Calculated properties

Task: estimate the transition-state theory on rev-vdW-DF2//r²SCAN+rVV10 result for bis(acetylacetonato)dicarbonylruthenium adsorbed on a full inhibitor layer of aniline (bound by aniline → C6H6N* + ½ H2; 5.4 per nm²) on clean Cu(111) (1.48 nm² periodic slab, gas held at 10 Pa) (remark: not checked against measurements; with estimated vibrations).
Answer: log10 of the equilibrium fractional coverage of the molecular (non-dissociated) precursor state at 250 °C, ignoring its reactions -11.3

Q: What does transition-state theory on r²SCAN+rVV10 give for the reaction C3H4F3S* → C3H3F3 + S* + H* at a full inhibitor layer of CF3C2H4SH (bound by CF3C2H4SH + OH* → C3H4SF3* + H2O; 3.3 per nm²) on a-HfO2 (6.7 OH/nm²) (slab cell with a surface area of 1.19 nm²) (remark: this method missed its lab check on layers' densities and losses; one patch of a glass that a learned potential made; with estimated vibrations)?
A: The log10 of the forward pre-exponential factor (in s⁻¹) at 250 °C is 12.7 and the log10 of the forward rate constant in s⁻¹ at 250 °C is -4.3.

Q: What does rev-vdW-DF2//r²SCAN+rVV10 give for the reaction ZrCp(NMe2)3 → Zr(C5H5)(NMe2)2* + NMe2* (ZrCp(NMe2)3 = (cyclopentadienyl)tris(dimethylamido)zirconium) at a full inhibitor layer of (dimethylamino)trimethylsilane (bound by SiMe3(NMe2) → SiC5H14N* + ½ H2; 2.0 per nm²) on clean W(110) (slab cell with a surface area of 1.48 nm²) (remark: not checked against measurements; an unconfirmed saddle; the inhibitors move aside, over an unknown barrier)?
A: The TS energy relative to separated reactants is 2.22 eV, the reaction barrier from the adsorbed state is 2.89 eV and the ETS(inhibited) − ETS(uninhibited), each at its best site is 4.89 eV.

Task: estimate the transition-state theory on rev-vdW-DF2//r²SCAN+rVV10 result for the reaction InMe3 → InMe2* + Me* (InMe3 = trimethylindium) at a full inhibitor layer of butanethiol (bound by BuSH → C4H9S* + ½ H2; 5.6 per nm²), less one molecule per cell, on clean (100) surface of TiN (1.78 nm² periodic slab, gas held at 10 Pa) (remark: not checked against measurements; from a constrained structure, not a true saddle; its electronic state is in doubt; other bonds change too; the inhibitors move aside, over an unknown barrier; the product can fall back, so it assumes a further step that takes 1 s; the reference layer relaxed to a lower form; the top may be a constrained point on the way into the layer; with estimated vibrations).
Answer: common logarithm of the net per-site reaction rate in s⁻¹ at 150 °C, competition from other reactions ignored -19.2, common logarithm of the net per-site reaction rate in s⁻¹ at 250 °C, competition from other reactions ignored -18.3 and common logarithm of the net per-site reaction rate in s⁻¹ at 350 °C, competition from other reactions ignored -17.6

Q: What does r²SCAN+rVV10 give for the reaction Ru(dmpd)* + H2 → RuH* + Hdmpd on methylated amorphous SiO2 (a model of SiOCH), with 2.8 Si-CH3 and 1.4 OH per nm², carrying the product of O-H* + Ru(dmpd)2 → O-Ru(dmpd)* + Hdmpd (1.45 nm² cell) (remark: one patch of a glass that a learned potential made; the precursor's own reaction is doubtful; the slab may have a lower form)?
A: The Ru–H bond length of the newly formed bond in the product is 1.56 angstrom.

Task: estimate the ωB97M-V//r²SCAN+rVV10 result for the reaction BuPO3H2* → BuPO3H2 at a full inhibitor layer of butylphosphonic acid (bound by BuPO3H2 + OH* → PC4H10O3* + H2O; 3.4 per nm²) on a-MoO3 surface (4.1 OH nm⁻²) representing the native oxide of molybdenum (slab cell with a surface area of 1.46 nm²) (remark: r2SCAN+rVV10 missed its lab check on layers' densities and losses; one patch of a glass that a learned potential made).
Answer: overall reaction energy to the desorbed, non-interacting products 2.35 eV

Task: estimate the transition-state theory on r²SCAN+rVV10 result for the reaction Hf(MeCp)2Me(OMe) → C14H19HfO* + H* (by C-H scission; Hf(MeCp)2Me(OMe) = methoxo(methyl)bis(methylcyclopentadienyl)hafnium) on clean Ru(0001) (1.01 nm² periodic slab, gas held at 10 Pa) (remark: this method missed its lab check on sticking probabilities; crowded by its periodic images; other bonds change too; the adsorbed molecule has a nearly broken bond).
Answer: Arrhenius Ea of the reaction from the adsorbed state at 250 °C 0.07 eV, log10 of the pre-exponential factor for the reaction from the adsorbed state in s⁻¹ at 250 °C 13.2 and log10 of the first-order rate constant for reaction of the adsorbed species, in s⁻¹, at 250 °C 12.6